Calculated properties

Q: What does r2SCAN+D3(BJ) give for orthorhombic ordered Hf0.5Zr0.5Se5 in Amm2?
A: The highest Γ-point phonon frequency of the simulation cell is 308.2 cm-1 and the mixing energy relative to ZrSe5 and HfSe5 in the Cmcm structure is 0.071 meV per atom.

Q: What does HSE06 give for triclinic Hg2Mg4S3Te3 in P1?
A: The highest Γ-point phonon frequency of the simulation cell is 351.5 cm-1 and the mixing energy relative to Mg2HgTe3 and Mg2HgS3 in the Cc structure is 48.31 meV per atom.

Task: estimate the HISS result for GeC2Si5 in I-4.
Answer: highest Γ-point phonon frequency of the simulation cell 751.6 cm-1 and mixing energy relative to Ge3Si5 and C3Si5 in the I-42m structure 61.29 meV per atom

Task: estimate the HSE06 result for orthorhombic ordered GaAs0.5P0.5 in Cmmm.
Answer: highest Γ-point phonon frequency of the simulation cell 389.1 cm-1 and mixing energy relative to GaAs and GaP in the P42/mnm structure 4.341 meV per atom